| Crystal | Space group | System | Method | Remark | Result | observed |
|---|---|---|---|---|---|---|
| FeOF | Pmn21 | - | revPBE | - | largest spin moment on one atom 3.608 μB | FeOF (P42/mnm): ordered moment 4.8 μB (for Fe, 4.2 K) |
| sinoite (Si2N2O) | - | (010) slab, 11.1 Å thin film | PBEsol | - | ionization potential 6.6 eV | - |
| 1T-VS2 | No. 164 | free-standing 2D crystal, 2-layer | rev-vdW-DF2 | - | density of states within about 0.2 eV of the Fermi level 0.734 states/eV per atom | - |
| monoclinic Al2Ga2InAs5 | No. 8 | - | PET-MAD-S 1.6+D3(BJ) (machine-learned potential) | without LO-TO splitting | highest zone-center phonon 366 cm-1 | - |